{"formula": "Ga2Al2As3Sb", "sg": "No. 156", "case": "neutral arsenic vacancy (next to 1 Al and 3 Ga), supercell size: 32 atoms, reference: pure elements", "xc": "hybrid DFT (HSE06)", "remark": "doubtful: it includes the strain energy of another functional's geometry", "defect formation enthalpy ΔH_f [eV]": 3.53}
{"formula": "BaAgBi", "sg": "P-6m2", "case": "neutral Ag vacancy, 24-atom cell, from the pure elements", "xc": "DFT-PBEsol", "defect formation enthalpy ΔH_f [eV]": 0.42}
{"formula": "In3GaAl2As6", "sg": "No. 8", "case": "neutral aluminum vacancy (site 1 of 2), calculated in a cell of 36 atoms", "xc": "DFT (r2SCAN)", "remark": "doubtful: the moment doesn't fit the electron count, so bands are partly filled on this k-mesh", "total spin magnetic moment of the cell [Bohr magnetons]": 1.555, "largest local spin magnetic moment μ_spin [Bohr magnetons]": 0.301}
{"formula": "Ge2SnF8", "sg": "No. 12", "case": "two-dimensional structure, 3-layer slab", "xc": "hybrid DFT (HSE06)", "electron affinity [eV]": 3.04}
{"formula": "TaV2Si6", "sg": "C222", "xc": "OFR2", "calculated band gap [eV]": 0.00}
{"formula": "Mg2HfZn3", "case": "(101) thin film, ~12 Å thick ({310} of the parent cubic lattice), outermost Mg replaced by Li", "xc": "HSE12+SOC", "work function φ [eV]": 3.65}
{"formula": "In4Ga2P3As3", "sg": "No. 6", "case": "neutral indium vacancy (site 3 of 4), supercell size: 24 atoms, reference: pure elements", "xc": "SevenNet-l3i5 (machine-learned potential)", "defect formation enthalpy ΔH_f [eV]": 1.71}
{"formula": "AuCuAlInTe4", "sg": "No. 5", "xc": "CAM-B3LYP", "remark": "doubtful: it includes the strain energy of another functional's geometry", "ΔE_mix vs. I-4 AuCuIn2Te4 and I-4 AuCuAl2Te4 [meV/atom]": 3.932}
{"formula": "PdAu4In", "case": "(100) film, about 9 Å thick (on the ordered crystal's own axes), with Ni for the outermost Au", "xc": "hybrid DFT (HSE06)", "calculated band gap [eV]": 0.00}
{"formula": "disilicon carbide (Si2C)", "sg": "No. 119", "case": "substitutional gallium on the silicon site (next to 4 C), on 1 of 20 sublattice sites", "xc": "PBEsol+SOC", "substitution energy E_sub [eV]": 0.15}
{"formula": "SrMg5Se6", "sg": "C2/m", "xc": "DFT (r2SCAN)", "volume per atom [Å3/atom]": 22.2}
{"formula": "(11-20)-oriented WCo surface", "sg": "No. 166", "case": "5.4 Å thick layer", "xc": "DFT-PBEsol", "work function φ [eV]": 4.33}
{"formula": "(001)-oriented RuInO4 surface", "sg": "No. 13", "case": "5.2 Å thick layer", "xc": "PBEsol+DMFT", "remark": "not the ground state", "largest screened d-shell local moment in the paramagnetic phase [Bohr magnetons]": 0.905, "maximum instantaneous local moment of a d shell [Bohr magnetons]": 1.679}
{"formula": "NbRh8", "sg": "No. 139", "xc": "MACE-MPA-0 (machine-learned potential)", "single-crystal elastic constant C44 [GPa]": 163.5, "Poisson's ratio (Voigt–Reuss–Hill average)": 0.293, "aggregate compressional wave velocity V_P [km/s]": 6.149, "v_t (polycrystal) [km/s]": 3.328, "Debye temperature from elastic constants [K]": 453.0}
{"formula": "Nb4CuSi", "sg": "No. 124", "case": "substitutional platinum on the copper site, on 1 of 4 sublattice sites", "xc": "hybrid DFT (HSE06)", "substitution energy E_sub [eV]": -1.83}
{"formula": "Zn2ZrSn3O10", "sg": "Cm", "xc": "DFT-PBEsol", "compression modulus [GPa]": 150}
{"formula": "Ta2PtAl3", "sg": "No. 194", "xc": "EAM (force field)", "remark": "doubtful: it relaxed to a cell whose proportions differ from the given one's by over 8%", "Voigt–Reuss–Hill shear modulus [GPa]": 27.70, "VRH Young's modulus [GPa]": 77.74, "single-crystal elastic constant C11 [GPa]": 174.1, "single-crystal elastic constant C12 [GPa]": 113.5, "single-crystal elastic constant C13 [GPa]": 110.5, "single-crystal elastic constant C33 [GPa]": 190.6}
{"formula": "SrCa2N2", "sg": "No. 164", "case": "substitutional arsenic on the nitrogen site, on 1 of 12 sublattice sites", "xc": "DFT (r2SCAN)", "a [Å]": 4.029, "lattice parameter c [Å]": 6.895, "average nearest-neighbor distance at the 7-coordinate dopant site [Å]": 2.980, "relative variation of the volume per atom [%]": 5.096}
{"formula": "Sc2In2GaN5", "sg": "No. 71", "xc": "SevenNet-l3i5 (machine-learned potential)", "Voigt–Reuss–Hill shear modulus [GPa]": 95.83, "VRH Young's modulus [GPa]": 246.0, "Poisson's ratio (Voigt–Reuss–Hill average)": 0.284, "aggregate compressional wave velocity V_P [km/s]": 7.030, "v_t (polycrystal) [km/s]": 3.864, "Debye temperature from elastic constants [K]": 561.9}
{"formula": "ScSeS", "sg": "No. 12", "xc": "DFT (r2SCAN)", "a [Å]": 13.98, "b [Å]": 3.818, "lattice parameter c [Å]": 5.153}
{"formula": "Ga3B15P16O2", "sg": "No. 8", "case": "pair in the close arrangement", "xc": "DFT (LDA)", "electronic density of states near the Fermi level (within about 0.4 eV) [states/eV per atom]": 0.050}
{"formula": "Y2ScGa2", "sg": "No. 127", "case": "substitutional lutetium on the yttrium site, on 1 of 12 sublattice sites", "xc": "DFT (r2SCAN)", "substitution energy E_sub [eV]": 0.15}
{"formula": "ordered Ge0.125Si0.875", "sg": "No. 13", "case": "substitutional carbon on the germanium site, on 1 of 4 sublattice sites", "xc": "DFT (LDA)", "substitution energy E_sub [eV]": 1.14}
{"formula": "LiH2AsOF6", "sg": "Imma", "case": "neutral F vacancy (site 1 of 2), 44-atom cell", "xc": "DFT (r2SCAN)", "total spin magnetic moment of the cell [Bohr magnetons]": 1}